DFT results

Calculations on SnTiS4 [Pc] ((001)-plane biaxial strain: +2.4%) with hybrid DFT (HSE06) (remark: doubtful: the k-points may have missed a band edge, or a crossing of bands) yield a computed band gap of 0.61 eV.